First-principles data

At the r2SCAN meta-GGA level, Cu_Si at the (101) twin boundary of MnP-type NiSi (on the Si site under the strongest compression, 1 solute/1.01 nm²) (remark: not checked against measurements) shows a bulk-to-segregation-site energy difference for the solute, substitutional in bulk NiSi as reference (negative = exothermic segregation) of 0.52 eV.